- amorphous oxide with a metal composition of In:Ga:Zn = 5:1:6, O atom (bonded to 3 In; 2.93 Å from the defect) at interstitial H (charge -1; as H on metal; nearest metals In at 1.9 Å, Zn at 1.9 Å, Zn at 3.0 Å, In at 3.1 Å and In at 3.3 Å): LAK on r2SCAN geometries (remark: such values missed their lab check; a learned potential made the glass; usually not the lowest form at this charge) ¹⁷O QCC (C_Q) 1.87 MHz
- gas-phase reaction Ru(CO)4(N2) → Ru(CO)4 + N2: a collision-limit estimate on ωB97M(2)//PBE0-D3(BJ) (remark: not checked against measurements; at the collision or kT/h limit) maximum possible log10 k∞ at 200 °C, k∞ in s⁻¹ 13.0
- AlClF(a) → AlF(a) + Cl(a) on IrAl(110)-Al/Ir: harmonic transition-state theory on rev-vdW-DF2 (remark: this method missed its lab check on barriers) lg(k_fwd/s⁻¹) at 200 °C 8.4, lg(k_fwd/s⁻¹) at 300 °C 9.2, lg(k_fwd/s⁻¹) at 400 °C 9.8, 300 °C reverse rate constant per site at unit coverages, log10(k/s⁻¹) 11.0
- Na adsorbed on a freestanding phosphorene monolayer: HSE06 (remark: depends on the cell's size; not checked against measurements) neutral defect formation energy referenced to bcc Na -0.14 eV
- CoAs2 (space group Pnnm), r2SCAN structure, axes c < a < b: LAK ballistic-limit conductance per cross-sectional area, current crossing the (111) plane 0.412 ×10¹⁵ S/m²
- dissociative attachment process e + ZrOBr → O + ZrBr⁻ in the gas phase: r2SCAN-D4//ωB97X-D3(BJ) (remark: not checked against measurements) thermodynamic energy threshold E_thr at 0 K 6.89 eV
- gas-phase dissociation Ru(EtCp)Me(CO)⁺ → Ru(EtCp)Me⁺ + CO: ωB97M-V//ωB97X-D3(BJ) (remark: not checked against measurements) D(0 K) 1.46 eV
- bare, unpassivated amorphous InGaZnO4, Al atom (in C2H6Al; bonded to 2 C, and to 2 O of the surface) of reacted AlMe3 (split into C2H6Al (on O and Zn) and CH3 (on In)), coverage 0.86 per nm²: PBEsol ΔSCF on r2SCAN+rVV10 geometries (remark: not checked against measurements; one small patch, and a learned potential made the glass; other products may be lower) E_B(Al 2p3/2) − E_B(Al 2p3/2, Al bonded to 3 C in gaseous AlMe3) -0.14 eV